hexagonal barium titanate (space group P63/mmc)
functional: DFT-HSE06
theoretical minimum direct energy gap: 3.30 eV
experimental value: BaTiO3 (tetragonal, P4mm): smallest direct gap 3.05 eV (single crystal, 298 K, from k^2 extrapolation, optical absorption edge)

tetragonal Tl2MoCl5 (space group I4/mcm)
functional: r2SCAN+U+rVV10
theoretical minimum direct energy gap: 0.71 eV